Computed values

compound & case & theory & result \\
\hline
the second intermediate in the aqueous oxidation of the Ge-Ge bond of Ge(OH)3-GeH3 (a cluster model of germanium) by peracetic acid with HF & 3 further explicit waters, etchant at 1 mol/L, its parts already together, multistep oxidation; at this point: adduct & B3LYP-D4/C-PCM & Ge–Ge distance to the leaving group 2.437 Å; internuclear separation R(Ge–F) of the new bond 1.789 Å; new bond–leaving group bond angle 121 deg \\
the intermediate in the aqueous cleavage of the Ge-Ge bond of GeH2(GeH3)-GeH3 (a cluster model of germanium) by OH⁻ & 1 further explicit water, etchant at 1 mol/L, direct path with no adduct; at this point: with the bond broken and a new group on the center & B3LYP-D4/C-PCM & Ge–Ge distance to the leaving group 4.177 Å; internuclear separation R(Ge–O) of the new bond 1.836 Å; new bond–leaving group bond angle 52 deg \\
first transition state in the aqueous cleavage of the Ge-Ge bond of Ge(GeH3)(OH)2-GeH3 (a cluster model of germanium) by OH⁻ & 2 further explicit waters, etchant at 1 mol/L, associative path; at this point: Ge-O forms & B3LYP-D4/C-PCM & Ge–Ge distance to the leaving group 2.447 Å; magnitude of the imaginary wavenumber 74 cm-1; bond-forming Ge–O distance 2.752 Å; angle between the incoming and leaving groups at the reaction center 82 deg \\